Computed values

Q: What does r²SCAN ΔSCF give for the hydrogen–aluminum complex (H(i)–Al(Si)) in ZrSiO4 (I41/amd) (charge 0, atom: O with 1 Al at 1.71 Å and 2 Zr at 2.04 to 2.21 Å, 1.7 Å from the defect) (remark: such values missed their lab check)?
A: The E_B(O 1s) − E_B(O 1s, perfect crystal) is -0.79 eV, the O 1s initial-state CLS vs. defect-free bulk is -0.65 eV and the core-hole screening component of the oxygen 1s XPS chemical shift vs. the defect-free crystal is -0.14 eV.

Q: What does PBEsol ΔSCF on r²SCAN+rVV10 geometries give for an O atom (in a molecule with no bond to the surface; bonded to C and Si; accepting an H bond from O; one of 3 alike) of intact adsorbed SiPh(OMe)3 on hydroxylated α-Al2O3(0001) slab carrying 15.3 bridging OH groups per square nanometer of surface (adsorbed at a surface density of 0.73 × 10¹⁴ per cm²) (remark: not checked against measurements)?
A: The core-level O 1s binding-energy shift (relative to O bonded to C and Si in gaseous SiPh(OMe)3) is -0.38 eV.

Q: What does r²SCAN ΔSCF on HSE06 geometries give for an O atom (bonded to 2 Si at 1.60 to 1.62 Å with an angle of 125°; 4.2 Å from the defect's centre; 2.8 Å into the amorphous SiO2 from the interface) at an O vacancy (charge 0; 2.9 Å into the amorphous SiO2 from the interface) in a stack of all-amorphous Al2O3-on-SiO2 stack (remark: atoms' shifts narrowly missed their lab check; one small model of the interface)?
A: The O 1s core-level shift relative to the same atom in the defect-free structure is 0.01 eV.

Task: estimate the LAK ΔSCF on r²SCAN geometries result for an O atom (of a hydroxyl; neighbours Ga at 1.88 Å (which has 5 O), Ga at 1.88 Å (4 O); H at 0.971 Å; 0.97 Å from the defect) at interstitial H (charge +1; as a hydroxyl; nearest metals Ga at 2.4 Å, Ga at 2.5 Å, Ga at 2.7 Å, Ga at 2.7 Å and In at 3.5 Å) in a-In-Ga-O (cation ratio In:Ga = 1:5) (remark: a learned potential made the glass; includes a lasting rearrangement of the glass; without the cell's charged background, about 0.2 eV higher per unit of positive charge).
Answer: O 1s binding energy relative to the average for oxygen in the defect-free film 2.10 eV

Q: What does r²SCAN ΔSCF give for an O atom (of a hydroxyl; neighbours In at 2.09 Å (which has 7 O), In at 2.19 Å (6 O), In at 2.36 Å (6 O); H at 1.006 Å; 1.01 Å from the defect) at interstitial H (charge +1; as a hydroxyl; nearest metals In at 2.3 Å, In at 2.5 Å, In at 2.8 Å, In at 2.8 Å and In at 2.8 Å) in a-In-Ga-O (cation ratio In:Ga = 2:1) (remark: a learned potential made the glass; without the cell's charged background, about 0.2 eV higher per unit of positive charge)?
A: The O 1s binding energy relative to the average for oxygen in the defect-free film is 0.82 eV.

Task: estimate the r²SCAN ΔSCF result for an O atom (neighbours Ga at 1.88 Å (which has 6 O), Ga at 1.92 Å (5 O), Zn at 1.94 Å (4 O), Zn at 2.37 Å (5 O)) in non-crystalline In–Ga–Zn oxide with [In]:[Ga]:[Zn] = 3:2:1 (pristine, quenched model 6) (remark: not checked against measurements; a learned potential made the glass).
Answer: O 1s binding energy relative to the average for oxygen in the defect-free film 0.06 eV

Q: What does r²SCAN ΔSCF give for an O atom (of a hydroxyl; neighbours Zn at 1.98 Å (which has 4 O), In at 2.09 Å (5 O), In at 2.52 Å (6 O); H at 0.977 Å; 0.98 Å from the defect) at interstitial H (charge -1; as a hydroxyl; nearest metals In at 2.4 Å, In at 2.5 Å, In at 2.6 Å, Zn at 2.6 Å and In at 2.9 Å) in a-In-Zn-O (cation ratio In:Zn = 2:1) (remark: a learned potential made the glass; the structure isn't a minimum in HSE06; it may ionize in a larger cell; metals trap two of the electrons, and in HSE06 such forms are almost never as stable as charge +1; includes a lasting rearrangement of the glass; without the cell's charged background, about 0.2 eV higher per unit of positive charge)?
A: The O 1s binding energy relative to the average for oxygen in the defect-free film is 1.34 eV.

Task: estimate the HSE06 ΔSCF result for an O atom (bonded to 4 Hf at 1.95 to 2.36 Å; 3.0 Å from the defect's centre; 2.7 Å into the monoclinic HfO2 from the interface) at an O vacancy (charge +2; 3.5 Å into the monoclinic HfO2 from the interface) in a stack of interface model of monoclinic HfO2(001) on a-SiO2 (remark: atoms' shifts narrowly missed their lab check; one small model of the interface; atoms move off their sites; the defect has rebonded away from its first site).
Answer: O 1s XPS peak shift on the binding-energy scale, measured from the mean position inside the defect-free monoclinic-phase HfO2 1.88 eV

Task: estimate the r²SCAN ΔSCF result for an O atom (neighbours Ga at 1.85 Å (which has 3 O), Ga at 1.85 Å (4 O), In at 2.24 Å (6 O); 2.82 Å from the defect) at interstitial H (charge -1; as H on metal; nearest metals Ga at 1.6 Å, In at 2.0 Å, In at 3.1 Å, In at 3.3 Å and In at 3.4 Å) in amorphous In-Ga-Zn oxide (In:Ga:Zn = 4:1:1) (remark: not checked against measurements; a learned potential made the glass; usually not the lowest form at this charge; includes a lasting rearrangement of the glass; without the cell's charged background, about 0.2 eV higher per unit of positive charge).
Answer: O 1s binding energy relative to the average for oxygen in the defect-free film 0.70 eV

Task: estimate the PBEsol ΔSCF on r²SCAN geometries result for a rhodium-for-germanium substitution (Rh(Ge)) in rutile GeO2 (charge -1, atom: O with 2 Ge at 1.84 to 1.85 Å and 1 Rh at 1.99 Å, 2.0 Å from the defect) (remark: such values missed their lab check).
Answer: E_B(O 1s) − E_B(O 1s, perfect crystal) -0.69 eV

Task: estimate the r²SCAN ΔSCF on r²SCAN+rVV10 geometries result for an O atom (bonded to Ru, and to Hf of the surface) of intact adsorbed RuO4 on aminated (001) surface of monoclinic HfO2 with 3.8 bridging NH2 and 3.8 bridging OH groups per nm² (adsorbed at a surface density of 0.95 × 10¹⁴ per cm²) (remark: not checked against measurements; the surface is metastable, as it has a lower form; less sure, as electrons probably drifted into a level that the hole pulls down).
Answer: O 1s core-electron binding energy shift (ΔCEBE) relative to O bound to Ru in an isolated RuO4 molecule -2.60 eV and final-state contribution to the O 1s core-level shift relative to O bonded to Ru in gas-phase RuO4 -2.24 eV

Task: estimate the r²SCAN ΔSCF result for an O atom (neighbours Ga at 1.89 Å (which has 4 O), Zn at 1.96 Å (4 O), In at 2.24 Å (5 O), Zn at 2.27 Å (5 O)) in non-crystalline In–Ga–Zn oxide with [In]:[Ga]:[Zn] = 5:1:6 (pristine, quenched model 6) (remark: not checked against measurements; a learned potential made the glass).
Answer: O 1s binding energy relative to the average for oxygen in the defect-free film 0.40 eV